Simulation summary

1. orthorhombic barium silicide (Pnma, No. 62), +2.4% biaxial strain parallel to (100): r2SCANh calculated band gap 1.4 eV [measured: unstrained BaSi2 (orthorhombic, BaSi2 type, Pnma): band gap 1.3 eV (300 K, indirect; one of two listed values)]
2. triclinic C4H4TlI3N2 (P-1, No. 2), -1.5% axial strain in the [010] direction: N12 calculated band gap 1.8 eV
3. hexagonal Sn4C2AsSe (P-6m2, No. 187): vdW-DF3-opt1 density of states within about 0.2 eV of the Fermi level 0.239 states/eV per atom
4. tetragonal magnesium manganese selenide MgMnSe2 (P-4m2, No. 115), pressurized to 1.5 GPa: DFT (PBEsol) volume 25 Å³ per atom